Calculated properties

According to PW91, InGa7P8 in P3m1 (remark: doubtful: it includes the strain energy of another functional's geometry) has a formation enthalpy of -0.34 eV atom⁻¹.

According to DFT-PBEsol, In<sub>2</sub>Ga<sub>2</sub>P<sub>3</sub>Sb in Cm, #8 (remark: doubtful: it includes the strain energy of another functional's geometry) has a formation enthalpy of -0.18 eV atom⁻¹.